r²SCAN with spin–orbit coupling predicts that Tl3B3S10 [P-1] has a valence spin splitting of 0.00 meV, a valence spin splitting coefficient α of 0.00 eV Å, a conduction spin splitting of 0.00 meV and a conduction spin splitting coefficient α of 0.00 eV Å.
r²SCAN gives LaMoFe<sub>11</sub> [#44] a net moment of 2.05 μB/atom.